gas-phase dissociative electron attachment e⁻ + ZnEt2(OMe2) → ZnEt(OMe2)⁻ (as loosely held pieces) + C2H5; r²SCAN-D4//ωB97X-D3(BJ) (remark: not checked against measurements); minimum energy thermochemically required for the reaction at 0 K: 1.96 eV
gas-phase ion-pair formation e⁻ + WOCl4(PMe3) → WOCl4⁻ + PMe3⁺ + e⁻; B2GP-PLYP-D3(BJ)//ωB97X-D3(BJ) (remark: not checked against measurements); minimum energy thermochemically required for the reaction at 0 K: 5.47 eV
dissociative electron ionisation of isolated CoCl2(NH2) (products: CoCl2, NH2⁺, 2 e⁻); B2GP-PLYP-D3(BJ)//ωB97X-D3(BJ) (remark: not checked against measurements; an electronic state is unsure); minimum energy thermochemically required for the reaction at 0 K: 12.09 eV
gas-phase ion-pair formation e⁻ + MgCl(NHMe) → Mg(NHMe)⁺ + Cl⁻ + e⁻; B2GP-PLYP-D3(BJ)//ωB97X-D3(BJ) (remark: not checked against measurements); minimum energy thermochemically required for the reaction at 0 K: 8.28 eV
gas-phase dissociative ionization e⁻ + Me-amd → CH3NCNCH3 + CH3⁺ + 2 e⁻, parent molecule: the neutral radical of the N,N'-dimethylacetamidinato ligand; B2GP-PLYP-D3(BJ)//ωB97X-D3(BJ) (remark: not checked against measurements); minimum energy thermochemically required for the reaction at 0 K: 10.65 eV
gas-phase dissociative electron attachment e⁻ + InMePh → InMe⁻ + Ph; PBE0-D3(BJ)//ωB97X-D3(BJ) (remark: not checked against measurements); minimum energy thermochemically required for the reaction at 0 K: 1.31 eV
gas-phase ion-pair formation e⁻ + TaCl4(NEtMe) → TaCl3(NEtMe)⁺ + Cl⁻ + e⁻; PBE0-D3(BJ)//ωB97X-D3(BJ) (remark: not checked against measurements); minimum energy thermochemically required for the reaction at 0 K: 6.57 eV
the gas-phase dissociative ionization e⁻ + SiFClBrI → SiClBrI⁺ + F + 2 e⁻; B2GP-PLYP-D3(BJ)//ωB97X-D3(BJ) (remark: not checked against measurements); minimum energy thermochemically required for the reaction at 0 K: 13.78 eV
electron-attachment-induced fragmentation of vapor-phase SiClBrI2 into SiClBrI⁻ and neutral I; B2GP-PLYP-D3(BJ)//ωB97X-D3(BJ) (remark: not checked against measurements); minimum energy thermochemically required for the reaction at 0 K: -0.11 eV
gas-phase dissociative ionization e⁻ + IrCp(chd) → Ir(chd) + Cp⁺ + 2 e⁻, chd: 1,3-cyclohexadiene; B2GP-PLYP-D3(BJ)//ωB97X-D3(BJ) (remark: not checked against measurements); minimum energy thermochemically required for the reaction at 0 K: 13.89 eV
reaction AlH3(AsH3)(g) + e⁻ → AlH3⁻(g) + AsH3⁺(g) + e⁻; B2GP-PLYP-D3(BJ)//ωB97X-D3(BJ) (remark: not checked against measurements); minimum energy thermochemically required for the reaction at 0 K: 9.85 eV
formation of the CF2⁺/Br⁻ ion pair in electron collisions with free CF2Br molecules; ωB97M-V//ωB97X-D3(BJ) (remark: not checked against measurements); minimum energy thermochemically required for the reaction at 0 K: 9.43 eV
gas-phase dissociative electron attachment e⁻ + Sc(MeCp)3 → Sc(MeCp)2 + MeCp⁻; ωB97M-V//ωB97X-D3(BJ) (remark: not checked against measurements); minimum energy thermochemically required for the reaction at 0 K: 1.39 eV
the gas-phase dissociative electron attachment e⁻ + SiH2(NEt2) → SiH(NEt2)⁻ + H; CCSD(T)//ωB97X-D3(BJ) (remark: not checked against measurements); minimum energy thermochemically required for the reaction at 0 K: 2.02 eV
gas-phase dissociative electron attachment e⁻ + OMCTS → C7H21O4Si4⁻ (SMILES C[Si]1O[Si](C)(C)O[Si](C)(C)O[Si](C)(C)O1) + CH3, parent molecule: octamethylcyclotetrasiloxane; r²SCAN-D4//ωB97X-D3(BJ) (remark: not checked against measurements); minimum energy thermochemically required for the reaction at 0 K: 2.56 eV
the gas-phase ion-pair formation e⁻ + W(CO)5(PH3) → W(CO)5⁻ + PH3⁺ + e⁻; ωB97M-V//ωB97X-D3(BJ) (remark: not checked against measurements); minimum energy thermochemically required for the reaction at 0 K: 9.42 eV
gas-phase dissociative electron attachment e⁻ + GaMe2(OPh) → GaMe(OPh) + CH3⁻; ωB97M-V//ωB97X-D3(BJ) (remark: not checked against measurements); minimum energy thermochemically required for the reaction at 0 K: 3.19 eV
gas-phase ion-pair formation e⁻ + tBu-amd → CH3CNC(CH3)3⁺ + NtBu⁻ + e⁻, parent molecule: the neutral radical of the N,N'-di-tert-butylacetamidinato ligand; B2GP-PLYP-D3(BJ)//ωB97X-D3(BJ) (remark: not checked against measurements); minimum energy thermochemically required for the reaction at 0 K: 7.93 eV
gas-phase dissociative ionization e⁻ + EtOH → OEt⁺ (rearranged) + H + 2 e⁻, parent molecule: ethanol; r²SCAN-D4//ωB97X-D3(BJ); minimum energy thermochemically required for the reaction at 0 K: 10.56 eV
the gas-phase ion-pair formation e⁻ + MoSF2 → MoSF⁺ + F⁻ + e⁻; PBE0-D3(BJ)//ωB97X-D3(BJ) (remark: not checked against measurements); minimum energy thermochemically required for the reaction at 0 K: 10.48 eV
gas-phase dissociative electron attachment e⁻ + PH2(NHtBu) → PH2 + NHtBu⁻; r²SCAN-D4//ωB97X-D3(BJ) (remark: not checked against measurements); minimum energy thermochemically required for the reaction at 0 K: 2.13 eV
dissociative electron ionisation of an isolated HfF3 molecule into HfF2⁺, atomic fluorine and 2 outgoing electrons; ωB97M-V//ωB97X-D3(BJ) (remark: not checked against measurements); minimum energy thermochemically required for the reaction at 0 K: 14.35 eV
formation of the ClO⁺/Cl⁻ ion pair in electron collisions with free Cl2O molecules; PBE0-D3(BJ)//ωB97X-D3(BJ) (remark: not checked against measurements); minimum energy thermochemically required for the reaction at 0 K: 8.61 eV
gas-phase dissociative ionization e⁻ + NbCl4(SMe) → NbCl3(SMe) + Cl⁺ + 2 e⁻; ωB97M-V//ωB97X-D3(BJ) (remark: not checked against measurements); minimum energy thermochemically required for the reaction at 0 K: 15.78 eV